{"compound": "monoclinic Mg₂Ge₃O₈", "space_group": "C2/m", "method": "r2SCAN", "rigidity modulus [GPa]": 65, "E [GPa]": 171}
{"compound": "CaNi2Al", "space_group": "Fm-3m", "method": "r2SCAN", "rigidity modulus [GPa]": 19, "E [GPa]": 54}
{"compound": "4H-BaRhO₃", "method": "r2SCAN", "rigidity modulus [GPa]": 54, "E [GPa]": 140}
{"compound": "orthorhombic Ca₃Au₂Bi₂", "space_group": "Immm", "method": "r2SCAN+rVV10", "rigidity modulus [GPa]": 12, "E [GPa]": 33}
{"compound": "monoclinic Mg(SCN)₂", "space_group": "C2/m", "method": "r2SCAN", "rigidity modulus [GPa]": 10, "E [GPa]": 25}
{"compound": "SnGeSe2", "space_group": "Pmc21", "method": "r2SCAN+rVV10", "rigidity modulus [GPa]": 21, "E [GPa]": 50}
{"compound": "rhombohedral Cs₄MgCl₆", "space_group": "R3̄c", "method": "r2SCAN+rVV10", "rigidity modulus [GPa]": 10, "E [GPa]": 25}
{"compound": "monoclinic Ca₂TbRuO₆", "space_group": "P2₁/c", "method": "r2SCAN", "rigidity modulus [GPa]": 74, "E [GPa]": 192}
{"compound": "orthorhombic Mn₅Co₆Ga", "space_group": "Cmmm", "method": "r2SCAN", "rigidity modulus [GPa]": 121, "E [GPa]": 302}
{"compound": "tetragonal Ba₂TaO₄", "space_group": "I4/mmm", "method": "r2SCAN", "rigidity modulus [GPa]": 57, "E [GPa]": 149}
{"compound": "Li2SrSiSe4", "space_group": "I-42m", "method": "r2SCAN", "rigidity modulus [GPa]": 22, "E [GPa]": 55}
{"compound": "tetragonal Sm₂PbTe", "space_group": "I4₁/amd", "method": "r2SCAN+rVV10", "rigidity modulus [GPa]": 35, "E [GPa]": 87}
{"compound": "hexagonal TaFeB", "space_group": "P6̄2m", "method": "r2SCAN", "rigidity modulus [GPa]": 186, "E [GPa]": 452}
{"compound": "Mg2VRh5B2", "space_group": "P4/mbm", "method": "PBEsol", "rigidity modulus [GPa]": 98, "E [GPa]": 256}
{"compound": "rhombohedral Mg₃Ga₂Se₆", "space_group": "R3", "method": "r2SCAN+U", "rigidity modulus [GPa]": 17, "E [GPa]": 45}
{"compound": "monoclinic ordered Rb₀.₅Na₃.₅CoO₃", "space_group": "C2/m", "method": "r2SCAN+U", "rigidity modulus [GPa]": 22, "E [GPa]": 58}
{"compound": "Cr5B6", "space_group": "Cmmm", "method": "r2SCAN", "rigidity modulus [GPa]": 218, "E [GPa]": 509}
{"compound": "AlF3", "space_group": "Pm-3m", "method": "r2SCAN+rVV10", "rigidity modulus [GPa]": 85, "E [GPa]": 212}
{"compound": "rhombohedral Sc₆Se₅", "space_group": "R3m", "method": "r2SCAN", "rigidity modulus [GPa]": 44, "E [GPa]": 112}
{"compound": "monoclinic BaMn₃O₆", "space_group": "C2/m", "method": "r2SCAN", "rigidity modulus [GPa]": 74, "E [GPa]": 189}
{"compound": "orthorhombic YAlGeO₅", "space_group": "Pbam", "method": "r2SCAN", "rigidity modulus [GPa]": 110, "E [GPa]": 279}